First-principles data

[r²SCAN+U shifted to the HSE06 gap] iron vanadate (FeVO4) (Pnc2): static index of refraction (electronic only) = 2.62, high-frequency dielectric constant = 6.84, refractive index at 589 nm = 2.84, double refraction at long wavelengths = 0.287, birefringence (λ = 589 nm) = 0.381, Abbe number = 8.4
[r²SCAN shifted to the HSE06 gap] BaSrSiO4 (P21/m): static index of refraction (electronic only) = 1.73, high-frequency dielectric constant = 2.98, refractive index at 589 nm = 1.75, double refraction at long wavelengths = 0.029, birefringence (λ = 589 nm) = 0.030, Abbe number = 56
[r²SCAN shifted to the HSE06 gap] Sc2O3 (R-3): static index of refraction (electronic only) = 1.96, high-frequency dielectric constant = 3.86, refractive index at 589 nm = 2.00, double refraction at long wavelengths = 0.081, birefringence (λ = 589 nm) = 0.086, Abbe number = 39 [expt.: Sc2O3 (Ia-3): electronic permittivity 4 (from n squared); Sc2O3 (cubic, Ia-3): refractive index 1.9943 (at 589 nm)]
[r²SCAN+rVV10 shifted to the HSE06 gap] LiBa2GeH (P21/m): static index of refraction (electronic only) = 3.69, high-frequency dielectric constant = 13.6, refractive index at 589 nm = 3.54, double refraction at long wavelengths = 0.576, birefringence (λ = 589 nm) = 0.635, direct optical absorption onset E_onset at 1 μm⁻¹ = 0.85 eV
[r²SCAN+rVV10 shifted to the HSE06 gap] Rb3HIBr (C2/m): static index of refraction (electronic only) = 1.63, high-frequency dielectric constant = 2.66, refractive index at 589 nm = 1.66, double refraction at long wavelengths = 0.002, birefringence (λ = 589 nm) = 0.006, Abbe number = 26
[r²SCAN+U+rVV10 shifted to the HSE06 gap] Sn2VI6 (C2/m): static index of refraction (electronic only) = 2.49, high-frequency dielectric constant = 6.22, refractive index at 589 nm = 2.74, double refraction at long wavelengths = 0.100, birefringence (λ = 589 nm) = 0.135, direct optical absorption onset E_onset at 1 μm⁻¹ = 2.65 eV
[r²SCAN+rVV10 shifted to the HSE06 gap] Rb2NbI4Cl2 (C2/m): static index of refraction (electronic only) = 2.11, high-frequency dielectric constant = 4.44, refractive index at 589 nm = 2.20, double refraction at long wavelengths = 0.050, birefringence (λ = 589 nm) = 0.265, direct optical absorption onset E_onset at 1 μm⁻¹ = 1.76 eV
[r²SCAN+rVV10 shifted to the HSE06 gap] C12H9InO6 (Pmc21): static index of refraction (electronic only) = 1.89, high-frequency dielectric constant = 3.56, refractive index at 589 nm = 1.97, double refraction at long wavelengths = 0.536, birefringence (λ = 589 nm) = 0.658, Abbe number = 12
[r²SCAN+rVV10 shifted to the HSE06 gap] C11H17NO9Zn (P1): static index of refraction (electronic only) = 1.65, high-frequency dielectric constant = 2.74, refractive index at 589 nm = 1.69, double refraction at long wavelengths = 0.220, birefringence (λ = 589 nm) = 0.254, Abbe number = 26
[r²SCAN+rVV10 shifted to the HSE06 gap] NbPS6 (I41/acd): static index of refraction (electronic only) = 2.45, high-frequency dielectric constant = 6.02, refractive index at 589 nm = 2.78, double refraction at long wavelengths = 0.020, birefringence (λ = 589 nm) = 0.065, direct optical absorption onset E_onset at 1 μm⁻¹ = 1.69 eV
[r²SCAN shifted to the HSE06 gap + spin-orbit coupling] Bi3SbO7 (C2221): static index of refraction (electronic only) = 2.40, high-frequency dielectric constant = 5.77, refractive index at 589 nm = 2.54, double refraction at long wavelengths = 0.040, birefringence (λ = 589 nm) = 0.038, Abbe number = 12
[r²SCAN shifted to the HSE06 gap] Li3Dy2ErSe6 (C2/m): static index of refraction (electronic only) = 2.47, high-frequency dielectric constant = 6.09, refractive index at 589 nm = 2.63, double refraction at long wavelengths = 0.109, birefringence (λ = 589 nm) = 0.150, direct optical absorption onset E_onset at 1 μm⁻¹ = 3.54 eV